Calculated properties

r2SCAN+rVV10 gives Sr3SiO [Pnma] a rms displacement at 298 K (Sr, a) of 0.113 Å, a rms displacement at 298 K (Sr, b) of 0.109 Å, a rms displacement at 298 K (Sr, c) of 0.109 Å, a rms displacement at 298 K (Si, a) of 0.111 Å, a rms displacement at 298 K (Si, b) of 0.107 Å and a rms displacement at 298 K (Si, c) of 0.107 Å. r2SCAN+U predicts that InCrB2O6 [R-3] has an energy above hull of 0.0 meV/atom and a density of 4.94 g/cm³. r2SCAN + spin-orbit coupling gives holes in SrY2Si2S8 [Cc] (remark: The holes are so heavy that they may hop rather than move in bands, which the calculation assumes) a Seebeck coefficient at 900 K (doping 1e+18 per cm³) of 785 μV/K, a Seebeck coefficient at 900 K (doping 1e+19 per cm³) of 587 μV/K, a Seebeck coefficient at 900 K (doping 1e+20 per cm³) of 389 μV/K and a Seebeck coefficient at 900 K (doping 1e+21 per cm³) of 194 μV/K. DFT-r2SCAN gives W2CuYbO8 [P2/c] (at T = 300 K) a lattice thermal conductivity (a) of 2.6 W/(m K), a lattice thermal conductivity (b) of 1.0 W/(m K) and a lattice thermal conductivity (c) of 1.8 W/(m K). r2SCAN+rVV10 gives BaGdCuTe3 [Cmcm] (at 600 K) a median speed (heat carriers along the best direction) of 1.4 km/s and a median lifetime (heat carriers along the best direction) of 4.9 ps. DFT-r2SCAN gives Ag6TeF12 [R-3] (remark: has imaginary modes; without LO-TO splitting) a top optical phonon of 421 cm-1. DFT-r2SCAN gives Ti3B4 [Immm] a mean linear thermal expansion at 300 K of 5.6 ppm/K, a mean linear thermal expansion from 300 to 1000 K of 7.4 ppm/K, a fully quasi harmonic thermal expansion at 300 K of 5.7 ppm/K, an electrons part of thermal expansion of 0.1 ppm/K, a mean Gruneisen parameter at 300 K of 1.32 and a thermal pressure at 300 K of 3.7 MPa/K. DFT-r2SCAN gives BiGd6O12 [R-3] a site moments (Gd) of 6.82 μB.